SiF2* dissociation to SiF* and F* on C54-phase TiSi2(131) with mixed Si/Ti termination (indexed with a < b < c) by r2SCAN+rVV10//rev-vdW-DF2 (remark: not checked against measurements) → ΔE_r (each adsorbed species calculated separately) -0.29 eV
fluorine interstitial close to the amorphous HfO2/amorphous InGaZnO4 interface, 5.0 Å into the amorphous InGaZnO4 from interface 2, bonded to 1 In + 1 Zn at charge -1 by HSE06 hybrid DFT (remark: one site in one model; shallow levels aren't counted) → stable charge state q for any E_F in the a-InGaZnO4 gap -1 e
near-interface Si dangling-bond defect backed by one Si and two O in SiO2 on Si(001) (model 2), 0.9 Å into the amorphous SiO2 from interface 1, total charge 0, reaction: Si-F → bare Si + F in a nearby bond by r2SCAN meta-GGA (remark: one path at one site in one model; a route with other bond changes is lower; more than one step, with one saddle converged; not checked against measurements) → forward activation energy 3.12 eV
monoclinic hafnium oxide, Ba substitutional on Hf neighboring an O vacancy, at the O site with 3 Hf neighbors (average distance 2.08 Å), spin moment 1 μB in the +1 charge state and 0 μB in the 0 charge state by HSE06 hybrid DFT (remark: one charge is never the lowest (negative U)) → charge-state transition level (+/0) referenced to the VBM 0.70 eV, charge-state transition level (+/0) under the CBM 5.02 eV
4H-silicon carbide, As substitutional on Si neighboring a Cl substitutional on C, C(h) and Si(h) sites, total moment 0 μB at q = +2 and 1 μB at q = +1, metastable geometry at q = +2 by DD-r2SCAN (remark: depends on the cell's size; such values missed their lab check) → emission linewidth at 0 K for hole capture by the +1 charge state 0.49 eV
single Rh adatom supported on a WS2 monolayer sheet by transition-state theory on rev-vdW-DF2 with r2SCAN+rVV10's prefactor (remark: the same calculation in r2SCAN+rVV10 missed its lab check on barriers) → per-path rate constant for hopping in the lowest-barrier direction at 25 °C 0.13 s⁻¹, per-path rate constant for hopping in the lowest-barrier direction at 100 °C 72 s⁻¹, per-path rate constant for hopping in the lowest-barrier direction at 250 °C 98000 s⁻¹, per-path rate constant for hopping in the lowest-barrier direction at 400 °C 5.4e+06 s⁻¹
amorphous ternary oxide containing indium and gallium in a mole ratio of 1 to 1, In atom (bonded to 5 O; 3.51 Å from the defect) at an O vacancy (charge +2; the missing O was bonded to 1 In and 3 Ga; nearest metals Ga at 2.2 Å, Ga at 2.3 Å, Ga at 2.3 Å, In at 2.7 Å and Ga at 3.0 Å) by r2SCAN meta-GGA (remark: not checked against measurements; a learned potential made the glass; without the cell's charged background, about 0.2 eV higher per unit of positive charge; with the core hole its sign may differ) → initial-state In 1s core-level shift (CLS) from the mean In binding energy in the defect-free film 0.57 eV, initial-state In 1s core-level binding energy shift relative to the same atom in the defect-free structure 0.31 eV
amorphous ternary oxide containing indium and zinc in a mole ratio of 2 to 1, In atom (bonded to 5 O; 2.73 Å from the defect) at an O vacancy holding one H (charge +1; as H on metal; the missing O was bonded to 3 In and 1 Zn; nearest metals In at 2.1 Å, Zn at 2.4 Å, In at 2.6 Å, In at 2.7 Å and In at 3.0 Å) by r2SCAN meta-GGA (remark: such values missed their lab check, which had only other elements; a learned potential made the glass; includes a lasting rearrangement of the glass) → ¹¹⁵In NQCC (C_Q) -353 MHz, EFG tensor asymmetry 0.09
(100) surface of LiF, ligand transfer F* + Hacac → acac* + HF, which hands acac to a top Li atom (originally bonded to 5 F), 1.18 nm² supercell by r2SCAN+rVV10 (remark: other bonds change too; the ligand ends on another atom) → ZPVE correction to ΔE_rxn (separated products relative to separated reactants) -0.11 eV
bare Cu(111) surface, surface Cu atom (bonded to 9 Cu, and to As of the adsorbate; 0.1 Å above the adsorbate-free surface's top heavy atom) beside intact adsorbed AsMe3, θ = 1.14 nm⁻² by PBEsol ΔSCF on r2SCAN+rVV10 geometries (remark: its lab check passed, but had no case like this) → BE(Cu 2p3/2) relative to the Fermi edge with single-line experimental calibration 933.00 eV, Cu 2p3/2 binding energy shift relative to the substrate peak 0.19 eV
initially clean TiN(100) in which N is replaced by 2 O, 8.4 per square nanometre, recoil ejection of Ti from the surface, Ti recoil perpendicular to and away from the surface, site 0.61 Å below the outermost atom, 4 Ti–O surface bonds, cell area 0.71 nm², 0 K by r2SCAN molecular dynamics (remark: not checked against measurements; the free atom's calculated spin isn't the real one's) → estimated outward kinetic energy E_k retained by the titanium atom after ejection by a recoil of 15.6 eV 0.62 eV, estimated outward kinetic energy E_k retained by the titanium atom after ejection by a recoil of 21.43 eV 7.00 eV
the reaction Ir(CH2CHCH2)(CO)2* → Ir(CH2CHCH2)(CO)* + CO* on Ir(100) by RPBE//rev-vdW-DF2 (remark: this method puts whole depositions too far uphill) → ΔE_r (each adsorbed species calculated separately) -0.51 eV
hydroxylated wurtzite ZnO(10-10), with 3.0 terminal OH, 3.0 bridging OH and 3.0 H2O per nm², etch step *Zn + *OH + HF(g) + H2O(g) → *Zn-F + H2O(g) + H2O(g) (HF turning OH into H2O, with H2O as the proton's relay), cell area 1.34 nm² by transition-state theory on r2SCAN+rVV10 (remark: not checked against measurements; the products lie above the transition state) → log₁₀ of the surface reaction rate constant k (s⁻¹) from the adsorbed state at 25 °C 10.3, log₁₀ of the surface reaction rate constant k (s⁻¹) from the adsorbed state at 250 °C 11.5, log₁₀ of the surface reaction rate constant k (s⁻¹) from the adsorbed state at 600 °C 12.2
freestanding (001)-oriented monoclinic Hf0.5Zr0.5O2 (P21/c) thin film with a thickness of 6 cation layers, 2×1 cell with Hf and Zr in alternating planes, unpassivated surfaces, 2 Nd replacing Hf and 1 O vacancy per 53-Å² cell, dopants in the outer cation layer at the side with the lower vacuum level before doping by LDA on r2SCAN+rVV10 geometries (remark: the same calculation in r2SCAN+rVV10 missed its lab check; includes a lasting rearrangement of the host) → dopant segregation energy referenced to the mid-film site, negative when segregation is favored -0.999 eV per Nd
amorphous In-Ga-Zn oxide (In:Ga:Zn = 1:4:1), O atom (bonded to 2 In and 1 Ga; 2.80 Å from the defect) at interstitial H (charge +1; as a hydroxyl; nearest metals Ga at 2.4 Å, Ga at 2.4 Å, Ga at 2.7 Å, In at 3.1 Å and Ga at 3.1 Å) by r2SCAN meta-GGA (remark: not checked against measurements; a learned potential made the glass; without the cell's charged background, about 0.2 eV higher per unit of positive charge; with the core hole its sign may differ) → initial-state O 1s core-level shift (CLS) from the mean O binding energy in the defect-free film -0.11 eV, initial-state O 1s core-level binding energy shift relative to the same atom in the defect-free structure 0.20 eV
amorphous InGaZnO4, Zn atom (bonded to 4 O; 3.66 Å from the defect) at an O vacancy with one H 4.0 Å away (charge -1; as H on metal; the missing O was bonded to 1 In, 1 Ga and 1 Zn; the metals nearest to the vacant site are Ga at 1.4 Å, In at 1.7 Å, Zn at 2.2 Å, Zn at 3.3 Å and In at 3.5 Å) by HSE06 on r2SCAN geometries (remark: such values missed their lab check; a learned potential made the glass; metals trap two of the electrons, and in HSE06 such forms are almost never as stable as charge +1) → ⁶⁷Zn quadrupole coupling C_Q (eQV_zz/h) -24.0 MHz
Pca2₁ HfO2 with Al on 12.5% and Mo on 6.25% of the cation sites, fully relaxed, one Hf26Al4Mo2O64 SQS, uniform shift-across (SA) switching path through Pbcm, O passing through the cation planes by r2SCAN+rVV10 → transition-state cell volume normalised by the number of cation sites 31.56 Å3, calculated electronic band gap (at the transition state) 1.4 eV
clean nickel (111) surface, ordered monolayer of the amine C12H27N (R-NH2 → RNH2*, R = dodecyl), packing density 4.81 molecules/nm², 1 per supercell by BEEF-vdW on rev-vdW-DF2 geometries (remark: not checked against measurements) → average reaction energy per adsorbate (uncoated surface and gas as reference, negative = favourable) -1.25 eV, bare-substrate work function 5.28 eV
HfF4(100) with one added HfF4 unit, ligand transfer F* + Hacac → acac* + HF, which hands acac to the added Hf atom (originally bonded to 6 F), 1.52 nm² cell by transition-state theory on rev-vdW-DF2//r2SCAN+rVV10 (remark: r2SCAN+rVV10 missed its lab check on barriers; a higher saddle may lie on the way; a lower path may exist) → log10 k (k in s⁻¹) at 150 °C, starting from the adsorbed state -5.7, log10 k (k in s⁻¹) at 250 °C, starting from the adsorbed state -2.1, log10 k (k in s⁻¹) at 350 °C, starting from the adsorbed state 0.3
(001)-oriented polar orthorhombic Hf0.5Zr0.5O2 (space group Pca2_1) between short-circuited titanium-terminated TiN(111) electrodes, 8 cation planes thick, ordered alloy, rock-salt TiN strained to fit the film, single domain, polarization counted from cubic fluorite, with Al in place of all the outermost cations and 1/2 O removed for each outermost cation at its top interface, polarized away from the top interface by LDA on r2SCAN+rVV10 geometries (remark: the same calculation in HSE06 missed its lab check; the film became distorted at an interface) → electron Schottky barrier height with polarization pointing away from the interface 1.30 eV, φ_Bn at the interface where P points from the film into the electrode 0.26 eV, hole barrier Φ_h at the interface with negative bound polarization charge 2.66 eV, Schottky barrier for holes Φ_Bp (P toward the contact) 3.71 eV
bare Cu2O(111), Cl atom (in Cl2HSi; bonded to Si) of reacted SiHCl3 (split into Cl2HSi (on Cu and O) and Cl (on Cu)), coverage 0.81 per nm² by HSE06 ΔSCF on r2SCAN+rVV10 geometries (remark: its lab check passed, but had no case like this; another termination may be more stable; the surface is metastable, as it has a lower form; includes a rearrangement of the slab; other products may be lower; less sure, as electrons probably drifted into a level that the hole pulls down) → Cl 2p3/2 core-level binding energy (CLBE, from the surface's pre-adsorption vacuum level, aligned to one measured peak) 205.68 eV
amorphous ternary oxide containing indium and gallium in a mole ratio of 1 to 2, O atom (bonded to 2 In and 2 Ga at 2.00 to 2.28 Å), quenched structure 4, no defects by r2SCAN with semicore states (remark: such values missed their lab check; a learned potential made the glass) → ¹⁷O C_Q 2.76 MHz
[Ge(C6H5O7)]⁻ in aqueous solution, distorted trigonal pyramidal, singlet, ligand bound by 1 alcohol O and 2 carboxyl O, protonated at carboxyl O; ligand, in any protonation state: citrate by B3LYP-D4/C-PCM with no outer waters → Ge–O_alcohol distance to the ligand 1.904 Å, shortest Ge–O(carboxyl) bond length 1.987 Å, longest bonded Ge–O(carboxy) distance 2.001 Å
(NH2 + H)/AlN(10-10) at full coverage (one NH2 atop each surface Al, one H atop each surface N), band of the Al-N stretch of NH2 bonded to Al (mixed with the rock of NH2 bonded to Al; motion of the slab's own bonds; 4 modes per cell) at the reacting site before the step N-H* + Hf(NEtMe)4 → N-Hf(NEtMe)3* + HNEtMe, 0.9 nm² surface cell by r2SCAN+rVV10 → harmonic wavenumber of the lowest mode in the band 711 cm⁻¹, upper end of the band's harmonic frequency range 749 cm⁻¹, harmonic vibrational frequency for an electric field normal to the surface 741 cm⁻¹, harmonic frequency ω as probed by a surface-parallel IR field 724 cm⁻¹